DFT results

Within r²SCAN+rVV10, melt-quenched amorphous AlPbGeZrOx (Al:Pb:Ge:Zr = 46:23:16:15) (remark: a learned potential made the glass) is found to have a mean Born charge of Al of 2.80 e, a mean Born charge of Ge of 3.33 e, a mean Born charge of O of -2.09 e, a mean Born charge of Pb of 2.95 e and a mean Born charge of Zr of 4.69 e.
Within r²SCAN+rVV10, melt-quenched amorphous titanium magnesium oxide (Mg/(Ti+Mg) = 0.12) (remark: a learned potential made the glass) is found to have a mean Born charge of Mg of 2.37 e, a mean Born charge of O of -2.60 e and a mean Born charge of Ti of 5.24 e.
amorphous Si57B33Al10 oxynitride with 16% N was studied in r²SCAN+rVV10 (remark: a learned potential made the glass; the cells have voids), where its mean Born charge of Al equals 2.64 e, its mean Born charge of B equals 2.12 e, its mean Born charge of N equals -1.91 e, its mean Born charge of O equals -1.62 e and its mean Born charge of Si equals 3.15 e.
amorphous In83Sn17 oxide was studied in r²SCAN+rVV10 (remark: a learned potential made the glass), where its mean Born charge of In equals 3.29 e, its mean Born charge of O equals -2.16 e and its mean Born charge of Sn equals 4.06 e.